Simulation summary

CaZn2N2 (I4/mmm)
functional: r²SCAN
V/N: 13 Å³/atom